Simulation summary

HSE run on orthorhombic ZnSiO3 [Pnma, No. 62] finished: computed E_gap = 5.2 eV
r2SCANh run on tetragonal MgBeS2 [I-42d, No. 122] finished: computed minimum direct band gap = 4.23 eV, ρ = 2.24 g cm⁻³, energy relative to competing phases = 65 meV atom⁻¹
rev-vdW-DF2 run on Nb2O5 [Pmmn] finished: ρ = 4.47 g cm⁻³, energy relative to competing phases = 22 meV atom⁻¹ [expt.: Nb2O5 (phase not stated): density 4.5 g/cm³]
r²SCAN run on Zr12Ge2N4PoTe [Pmm2] finished: bulk modulus K = 145 GPa
HSE06+D3 run on hexagonal ordered W0.75Mo0.25Se2 [P-6m2, No. 187] finished: computed minimum direct band gap = 1.81 eV, computed fundamental gap including spin–orbit effects = 1.08 eV, ρ = 9.36 g cm⁻³, energy relative to competing phases = 2 meV atom⁻¹
r²SCAN run on FeVW6Se16 [Amm2] (remark: the magnetic order is undecided) finished: net magnetic moment μ = 0.0 μ_B/atom
r²SCAN run on Mn2FeRh3 [P-3m1], (11-20) surface finished: E_vac − EF = 4.5 eV
r²SCAN run on orthorhombic HfZr2CN2 [Immm, No. 71], interstitial H atom (remark: in a cell of 12 atoms) finished: E_bind (single H interstitial) = -1.43 eV, volume change on inserting one H atom = 2.9 Å3
r²SCAN run on tetragonal Sr4ON2 [I4/mmm, No. 139] finished: maximum local magnetic moment = 0.45 μB, μ0M = 0.11 T, magnitude of the spin polarisation of the Fermi-level density of states = 62 %, energy of the lowest non-ferromagnetic order relative to the ferromagnetic state = 39.9 meV per magnetic atom
r²SCAN run on cubic Na8Al6Si6O24S [P23, No. 195] finished: formation energy per atom = -2.9 eV atom⁻¹
r2SCAN+rVV10 run on trigonal SrCaLaIn5As6 [P3m1, No. 156] finished: computed minimum direct band gap = 0.38 eV
HSE06+D3 run on tetragonal Na7AsS2 [I4/mmm, No. 139] finished: net magnetic moment μ = 0.0 μ_B/atom
DD-r2SCANH with spin-orbit coupling run on trigonal Ga2O3 [P-3m1, No. 164] finished: energy by which the lowest direct gap exceeds the band gap with the DD-r2SCANH functional = 0.39 eV
HSE run on orthorhombic BeSiAs2 [Pca2_1, No. 29] finished: net magnetic moment μ = 0.0 μ_B/atom
HSE run on Ba2YInO5 [Ima2] finished: computed minimum direct band gap = 3.37 eV
r²SCAN run on monoclinic NaLiSc2Hf4S12 [Cm, No. 8] finished: bulk modulus K = 35 GPa
HSE run on tetragonal Ba3GeO5 [P4/ncc, No. 130] finished: computed minimum direct band gap = 4.73 eV, computed fundamental gap including spin–orbit effects = 4.72 eV, ρ = 5.89 g cm⁻³, energy relative to competing phases = -7 meV atom⁻¹ [expt.: Ba3GeO5 (tetragonal): density 5.79 g/cm³]
an estimate of Ce³⁺'s light (r2SCAN+U ΔSCF and a learned potential's force constants) run on SrLuMgGa2S6F [P312] finished: estimated Stokes shift for trivalent cerium = 0.27 eV, estimated spectral width of each of the two luminescence bands of trivalent cerium at 300 K = 207 meV
r²SCAN run on MnTi3N4 [P4/mmm] finished: ρ = 5.58 g cm⁻³, energy relative to competing phases = 15 meV atom⁻¹, cohesive energy = 6.15 eV atom⁻¹, electronic DOS g(EF) = 0.32 per eV per atom
r²SCAN run on tetragonal LiMgSbO4 [I-4, No. 82] finished: cell volume per atom = 11 Å3/atom
r2SCAN+rVV10 run on hexagonal CsC8 [P6/mmm, No. 191] finished: net magnetic moment μ = 0.0 μ_B/atom
r²SCAN run on orthorhombic TiMnCo [Cmcm, No. 63] finished: net magnetic moment μ = 1.1 μ_B/atom
r2SCAN+rVV10 run on triclinic GdFeSb17As5S36 [P1, No. 1] finished: cell volume per atom = 24 Å3/atom
HSE06 with spin-orbit coupling where it matters, averaged at 300 K, over all directions run on chalcopyrite CuAlS2 [I-42d, No. 122] finished: HSE06 mean hole effective mass mh* = 1.37 m0 [expt.: hole mass 1.1 m_e (single crystal, heavy holes, topmost valence band V1, from exciton translation mass 1.0-1.3, exciton reflectivity analysis)]